| formula | case | functional | remark | filled Kohn-Sham level of H relative to the conduction band minimum, charge -1 [eV] |
|---|---|---|---|---|
| interstitial hydrogen in amorphous indium tin oxide (In:Sn = 9:1) | site average | DD-PBE0 | a learned potential made the glass; leaves out levels buried in the valence band, so may be too shallow | -2.05 |
| interstitial hydrogen in amorphous indium tantalum oxide (In:Ta = 5:1) | site average | DD-PBE0 | a learned potential made the glass; leaves out levels buried in the valence band, so may be too shallow | -2.92 |